DFT results

Within SevenNet-l3i5 (machine-learned potential), Cu4Co4Ru in I4/mmm, tetragonal is found to have a lowest optical phonon frequency at Γ (imaginary shown as negative) of 134.0 cm^-1.

SnIr6Hf in P4/mmm, tetragonal was studied in PET-OMat-S (machine-learned potential), where its lowest optical phonon frequency at Γ (imaginary shown as negative) equals 80.34 cm^-1.

RuLuBa2O6 in P4/mmm, tetragonal was studied in SevenNet-l3i5 (machine-learned potential), where its lowest optical phonon frequency at Γ (imaginary shown as negative) equals -320.1 cm^-1.

SrBaTe2O8 in P-3m1, trigonal was studied in GGA-PBEsol, where its lowest optical phonon frequency at Γ (imaginary shown as negative) equals -64.47 cm^-1.

Within GGA-PBEsol, V2Ni3Pd3 in Fmmm is found to have a lowest optical phonon frequency at Γ (imaginary shown as negative) of 71.45 cm^-1.

Within MACE-MPA-0 (machine-learned potential), Sc2BC2 in I4/mmm, tetragonal (+0.75% biaxial strain in the (001) plane) is found to have a lowest optical phonon frequency at Γ (imaginary shown as negative) of 199.3 cm^-1.

Ga2Ni3Sc in P63/mmc, hexagonal was studied in PET-OMat-S (machine-learned potential), where its lowest optical phonon frequency at Γ (imaginary shown as negative) equals 73.02 cm^-1.

PtSn2HfSe8 in P2/m, monoclinic was studied in PET-OMat-S+D3(BJ) (machine-learned potential), where its lowest optical phonon frequency at Γ (imaginary shown as negative) equals -37.59 cm^-1.

SnMgCs2Te4 in I-42m, tetragonal was studied in GGA-PBEsol, where its lowest optical phonon frequency at Γ (imaginary shown as negative) equals 40.13 cm^-1, its average electronic part of the relative permittivity equals 6.636 and its long-wavelength index of refraction (isotropic average) equals 2.576.

Within vdW-DF2, AgKH3 in I4/mmm, tetragonal is found to have a lowest optical phonon frequency at Γ (imaginary shown as negative) of 64.06 cm^-1.

Within vdW-DF-cx, Li2CdSiTe4 in I-42m, tetragonal is found to have a lowest optical phonon frequency at Γ (imaginary shown as negative) of 20.59 cm^-1.

Within MACE-MPA-0 (machine-learned potential), V5Ti in Cmmm, orthorhombic is found to have a lowest optical phonon frequency at Γ (imaginary shown as negative) of 110.5 cm^-1.